Task: estimate the ωB97M-V/SMD//B3LYP-D4 result for Si–N bond cleavage by aqueous H2F3⁻ in the silicon nitride cluster model Si(NHSiH3)2(OH)-NHSiH3 (1 M etchant, 3 more waters treated explicitly, associative channel) (remark: this method missed its lab check; ωB97M-V's Si-N barriers are far below those from measured etch rates).
Answer: largest free energy barrier at 25 °C measured from the reactants or any preceding minimum 37.6 kJ mol⁻¹, log10 k (Eyring, per bond, k in s⁻¹, 25 °C, 1 M etchant) 6.2 and dilute-limit log k at 25 °C (k = second-order Eyring rate constant per bond in M⁻¹ s⁻¹) 6.2

Q: What does ωB97M-V/C-PCM//B3LYP-D4 give for the aqueous cleavage of the Zn-O bond of Zn(OH)(H2O)2-OSn(OH)3 (a cluster model of an oxide of In, Ga, Zn or Sn, such as IGZO or ITO) by water (hydrolysis in pure water, 3 additional explicit water molecules) (remark: this method missed its lab check; the metal has fewer neighbors than in many solids, so may react far more easily than its film; the metal may hold too few waters; ωB97M-V's barriers on metals are below measured ones; forms with a further bridge, which can be much lower, were left out)?
A: The largest free energy barrier at 25 °C measured from the reactants or any preceding minimum is 25.5 kJ mol⁻¹ and the log10 of the reaction rate per bond in 1/s from the Eyring equation for pure water at 25 °C is 8.3.

Task: estimate the r2SCAN-D4/SMD//B3LYP-D4 result for the aqueous cleavage of the Si-H bond of Si(SiH3)(NH2)(OH)-H (a cluster model of silicon with nitrogen) by OH⁻ (1 M etchant, 3 more waters treated explicitly, associative channel) (remark: this method missed its lab check).
Answer: largest free energy barrier at 25 °C measured from the reactants or any preceding minimum 47.7 kJ mol⁻¹ and log10 k (Eyring, per bond, k in s⁻¹, 25 °C, 1 M etchant) 4.4

Task: estimate the ωB97M-V/C-PCM//B3LYP-D4 result for aqueous-phase silicon–oxygen bond scission by HF in silicon oxynitride modeled as the Si(NH2)(OH)2-OSiH3 cluster (1 M etchant, 3 more waters treated explicitly, associative channel) (remark: this method missed its lab check; probably overstates the barrier, as another protonated group would leave first).
Answer: largest free energy barrier at 25 °C measured from the reactants or any preceding minimum 79.5 kJ mol⁻¹ and log10 k (Eyring, per bond, k in s⁻¹, 25 °C, 1 M etchant) -1.1

Task: estimate the r2SCAN-D4/SMD//B3LYP-D4 result for wet-chemical oxidation of the Ge-H bond in GeH3-H with an aqueous H2O2 solution (microsolvated by 3 additional waters, 1 mol/L etchant, concerted oxidation) (remark: this method missed its lab check; B3LYP-D4 and ωB97M-V disagree, so the saddle may be misplaced; ωB97M-V's barriers for Ge and SiGe are far above those from measured etch rates).
Answer: largest free energy barrier at 25 °C measured from the reactants or any preceding minimum 92.2 kJ mol⁻¹ and log10 k (Eyring, per bond, k in s⁻¹, 25 °C, 1 M etchant) -3.4

Q: What does LC-ωPBE-D3(BJ)/SMD//B3LYP-D4 give for the aqueous cleavage of the Si-Cl bond of Si(SiH3)3-Cl (a cluster model of silicon after a halogen's etch) by F⁻ (2 further explicit waters, etchant at 1 mol/L, associative path) (remark: this method missed its lab check; rough, as its top isn't a saddle)?
A: The largest free energy barrier at 25 °C measured from the reactants or any preceding minimum is 42.3 kJ mol⁻¹ and the log10 k (Eyring, per bond, k in s⁻¹, 25 °C, 1 M etchant) is 5.4.

Q: What does ωB97M-V/C-PCM//B3LYP-D4 give for the aqueous cleavage of the Si-O bond of Si(OH)3-OSO2OH (a cluster model of SiO2 in sulfuric acid) by OH⁻ (3 further explicit waters, etchant at 1 mol/L, an alternative to the lowest path found, associative path) (remark: this method missed its lab check)?
A: The largest free energy barrier at 25 °C measured from the reactants or any preceding minimum is 59.7 kJ mol⁻¹.

Task: estimate the ωB97M-V/SMD//B3LYP-D4 result for acidic Zr–O hydrolysis (cluster: ZrF3-OZr(OH)3, model for: ZrO2, etchant: aq. H3O⁺) (hydrolysis reaction, 3 additional explicit waters, etchant concentration 1 mol/L) (remark: this method missed its lab check; the metal has fewer neighbors than in many solids, so may react far more easily than its film; the metal may hold too few waters; ωB97M-V's barriers on metals are below measured ones; forms with a further bridge, which can be much lower, were left out).
Answer: largest free energy barrier at 25 °C measured from the reactants or any preceding minimum 52.6 kJ mol⁻¹ and log10 k (Eyring, per bond, k in s⁻¹, 25 °C, 1 M etchant) 3.6

Task: estimate the r2SCAN-D4/SMD//B3LYP-D4 result for the aqueous oxidation of the Si-Si bond of SiH2(SiH3)-SiH3 (a cluster model of silicon) by H2O2 with F⁻ (1 mol dm⁻³ preassociated etchant, 3 further water molecules treated explicitly, oxidation in more than one elementary step) (remark: this method missed its lab check).
Answer: largest free energy barrier at 25 °C measured from the reactants or any preceding minimum 66.8 kJ mol⁻¹ and log10 of the Eyring rate constant per bond (s⁻¹) at 25 °C and 1 M preassociated etchant 1.1

Q: What does ωB97M-V/SMD//B3LYP-D4 give for the aqueous cleavage of the Ga-N bond of Ga(OH)2(H2O)-NH2 (a cluster model of GaN) by acid hydrolysis with H3O⁺ (3 further explicit waters, etchant at 1 mol/L, hydrolysis) (remark: this method missed its lab check; the metal has fewer neighbors than in many solids, so may react far more easily than its film; the metal may hold too few waters; ωB97M-V's barriers on metals are below measured ones)?
A: The largest free energy barrier at 25 °C measured from the reactants or any preceding minimum is 41.6 kJ mol⁻¹ and the log10 k (Eyring, per bond, k in s⁻¹, 25 °C, 1 M etchant) is 5.5.

Task: estimate the ωB97M-V/SMD//B3LYP-D4 result for the aqueous cleavage of the Si-N bond of Si(NH2)2(OH)-NHSiH3 (a cluster model of silicon nitride) by acid hydrolysis with H3O⁺ (3 further explicit waters, etchant at 1 mol/L, an alternative to the lowest path found, associative path) (remark: this method missed its lab check; ωB97M-V's Si-N barriers are far below those from measured etch rates).
Answer: largest free energy barrier at 25 °C measured from the reactants or any preceding minimum 79.1 kJ mol⁻¹

Task: estimate the ωB97M-V/SMD//B3LYP-D4 result for HF-mediated Si–O cleavage in the SiF3-OAs(OH)2 model of arsenic-doped oxide in aqueous solution (with 3 extra explicit water molecules and 1 M etchant, via an associative route other than the lowest route identified) (remark: this method missed its lab check; a structure keeps a stray imaginary mode).
Answer: largest free energy barrier at 25 °C measured from the reactants or any preceding minimum 43.1 kJ mol⁻¹